DFT results

Q: What does r2SCAN+U give for Cr2Mo4O9 [Pbcn]?
A: The largest atom-resolved magnetic moment is 2.45 μB, the saturation magnetization is 0.00 T and the energy gain of the FM state over the most stable alternative spin configuration is -109 meV per magnetic atom.

Task: estimate the r2SCAN+rVV10 result for As4CoFeRhSb [Cc].
Answer: largest atom-resolved magnetic moment 1.61 μB, saturation magnetization 0.00 T and unsigned degree of spin polarisation at EF 0.00 %

Task: estimate the r2SCAN+U result for O6Ti2W [Pmn21].
Answer: largest atom-resolved magnetic moment 0.84 μB, saturation magnetization 0.00 T and energy gain of the FM state over the most stable alternative spin configuration -137 meV per magnetic atom

Experimentally, FeTe (P4/nmm) has an ordered moment of 2 μB (for Fe, approximate value, slight excess Fe, neutron diffraction).
Task: estimate the r2SCAN+rVV10 result for FeTe [C2/m] (remark: the magnetic order is undecided).
Answer: largest atom-resolved magnetic moment 2.92 μB, saturation magnetization 0.71 T and unsigned degree of spin polarisation at EF 15 %

Task: estimate the r2SCAN+rVV10 result for BiLaO5Ru [Pnma].
Answer: largest atom-resolved magnetic moment 0.94 μB, saturation magnetization 0.00 T and energy gain of the FM state over the most stable alternative spin configuration -54 meV per magnetic atom

Q: What does r2SCAN+U give for BaCu2O3 [Pnma]?
A: The largest atom-resolved magnetic moment is 0.61 μB, the saturation magnetization is 0.00 T and the energy gain of the FM state over the most stable alternative spin configuration is -50.2 meV per magnetic atom.

Task: estimate the r2SCAN+U+rVV10 result for CoF7Sn [P-1].
Answer: largest atom-resolved magnetic moment 3.11 μB, saturation magnetization 0.00 T and energy gain of the FM state over the most stable alternative spin configuration -92 meV per magnetic atom

Task: estimate the r²SCAN result for LiN2W [P63/mmc] (remark: the magnetic order is undecided).
Answer: largest atom-resolved magnetic moment 0.17 μB, saturation magnetization 0.16 T, unsigned degree of spin polarisation at EF 56 % and energy gain of the FM state over the most stable alternative spin configuration 2 meV per magnetic atom

Task: estimate the r2SCAN+rVV10 result for AlCrPtSe4 [P-4m2].
Answer: largest atom-resolved magnetic moment 2.69 μB, saturation magnetization 0.11 T, unsigned degree of spin polarisation at EF 26 % and energy gain of the FM state over the most stable alternative spin configuration 8 meV per magnetic atom

Task: estimate the r2SCAN+U+rVV10 result for CaCu4O6 [P-1].
Answer: largest atom-resolved magnetic moment 0.59 μB and saturation magnetization 0.00 T

Task: estimate the r2SCAN+U result for Nb4O12V [P1] (remark: the magnetic order is undecided).
Answer: largest atom-resolved magnetic moment 0.76 μB, saturation magnetization 0.05 T and energy gain of the FM state over the most stable alternative spin configuration 0.0 meV per magnetic atom

Task: estimate the r2SCAN+U result for Cu3V2O6 [C2/m].
Answer: largest atom-resolved magnetic moment 0.72 μB, saturation magnetization 0.10 T and unsigned degree of spin polarisation at EF 100 %

Task: estimate the r2SCAN+U result for Fe2Li2NiO5 [C2/m].
Answer: largest atom-resolved magnetic moment 4.00 μB, saturation magnetization 1.28 T and energy gain of the FM state over the most stable alternative spin configuration -43 meV per magnetic atom

Task: estimate the r2SCAN+U result for NiZr2O5 [C2/c].
Answer: largest atom-resolved magnetic moment 1.64 μB, saturation magnetization 0.00 T and energy gain of the FM state over the most stable alternative spin configuration -42 meV per magnetic atom

Q: What does r²SCAN give for Au3Ru2Mo3O15 [P3]?
A: The largest atom-resolved magnetic moment is 1.26 μB, the saturation magnetization is 0.00 T and the energy gain of the FM state over the most stable alternative spin configuration is -7.3 meV per magnetic atom.

Q: What does r2SCAN+rVV10 give for CaTe2Y [P63/mmc] (remark: the magnetic order is undecided)?
A: The largest atom-resolved magnetic moment is 0.28 μB, the saturation magnetization is 0.00 T, the unsigned degree of spin polarisation at EF is 0.00 % and the energy gain of the FM state over the most stable alternative spin configuration is 0.0 meV per magnetic atom.

Task: estimate the r2SCAN+U result for LuNiO2 [I41/amd].
Answer: largest atom-resolved magnetic moment 0.97 μB, saturation magnetization 0.00 T and energy gain of the FM state over the most stable alternative spin configuration -5 meV per magnetic atom

Q: What does r2SCAN+U give for BaO6U2 [Pbcn]?
A: The largest atom-resolved magnetic moment is 0.82 μB, the saturation magnetization is 0.00 T and the energy gain of the FM state over the most stable alternative spin configuration is -4 meV per magnetic atom.

Q: What does r2SCAN+rVV10 give for AuNNiO5 [P1] (remark: the magnetic order is undecided)?
A: The largest atom-resolved magnetic moment is 1.68 μB, the saturation magnetization is 0.12 T, the unsigned degree of spin polarisation at EF is 76 % and the energy gain of the FM state over the most stable alternative spin configuration is 0.0 meV per magnetic atom.

Task: estimate the r²SCAN result for BaMoO3 [Pn-3].
Answer: largest atom-resolved magnetic moment 0.38 μB, saturation magnetization 0.12 T, unsigned degree of spin polarisation at EF 8 % and energy gain of the FM state over the most stable alternative spin configuration 5 meV per magnetic atom

Task: estimate the r2SCAN+rVV10 result for AgF2MoO4P [P-1].
Answer: largest atom-resolved magnetic moment 1.01 μB, saturation magnetization 0.00 T and energy gain of the FM state over the most stable alternative spin configuration -2 meV per magnetic atom

Q: What does r²SCAN give for Co2CuInMnSi [Cm]?
A: The largest atom-resolved magnetic moment is 3.89 μB, the saturation magnetization is 0.99 T, the unsigned degree of spin polarisation at EF is 38 % and the energy gain of the FM state over the most stable alternative spin configuration is 42 meV per magnetic atom.

Task: estimate the r²SCAN result for FeIr [P4/nmm].
Answer: largest atom-resolved magnetic moment 3.00 μB, saturation magnetization 0.00 T, unsigned degree of spin polarisation at EF 0.00 % and energy gain of the FM state over the most stable alternative spin configuration -26 meV per magnetic atom

Task: estimate the r²SCAN result for BFe3Mn3Si2 [P-62m].
Answer: largest atom-resolved magnetic moment 2.88 μB, saturation magnetization 1.83 T, unsigned degree of spin polarisation at EF 62 % and energy gain of the FM state over the most stable alternative spin configuration 46 meV per magnetic atom